Calculated properties

PBEsol run on Ni (Fm-3m), solute Ag on the (111) surface, unreconstructed, with the A step (close-packed, with a square microfacet), on the vicinal (557) surface with terraces 12.0 Å wide, one Ag per 7.3 Å of step, with Ag as an adatom on the terrace, in an hcp hollow (remark: not checked against measurements; on a coarse k-mesh) finished: relative energy ΔE with respect to the preferred terrace adatom site = 0.01 eV